CuNi₂W (P4/mmm, No. 123)
functional: r2SCAN meta-GGA
interband ε_2 at 0.5 eV: 74
interband ε_2 at 0.75 eV: 62
interband ε_2 at 1 eV: 48
interband ε_2 at 1.25 eV: 48
interband ε_2 at 1.5 eV: 36
interband ε_2 at 2 eV: 22

Mg3In3Ga2 (C2/m)
functional: r2SCAN meta-GGA
interband ε_2 at 3 eV: 6.4
interband ε_2 at 5 eV: 1.2